Calculated properties

Compound	Symmetry	Case	Functional	Result
HfSiC₂	P3m1	niobium atom occupying a hafnium lattice site (NbHf) (site 3 of 3), 1 in 12	SevenNet-l3i5 (machine-learned potential)	substitutional energy 0.28 eV
Ga₂AlAsSb₂(112̄0) slab	P3m1	8.6 Å film	HSEsol	ionisation energy 5.26 eV
Cd₇S₅Se₂	R3m	neutral interstitial cadmium (Cdᵢ), 42-atom cell, from the pure elements	DFT (PBE)	energy of formation 2.15 eV
HfTiO₄(100) slab	Pmn2₁	7.8 Å film	DFT (PBEsol)	electron affinity (EA) 3.50 eV
Sc₃Al₂N₅	R3̄m	tin atom occupying an aluminum lattice site (SnAl), 1 in 8	DFT (PBEsol)	substitutional energy 3.43 eV
Be₄TeO₇	F4̄3m	neutral beryllium vacancy (VBe), 48-atom cell	DFT (PBE)	total spin moment per cell 2 μ_B; highest spin moment of any atom 0.238 μ_B
Li₂TaNbO₆	R3	cadmium atom occupying a lithium lattice site (CdLi) (site 2 of 2), 1 in 8	DFT (PBE)	lattice parameter a 5.264 Å; c 13.95 Å; average distance from the dopant site to its 6 nearest neighbors 2.362 Å; relative variation of the volume per atom 2.770 %
Mg3ZnS2Te2	Cmm2	-	DFT (PBEsol)	lattice parameter a 8.404 Å; length of lattice vector b 8.523 Å; c 5.894 Å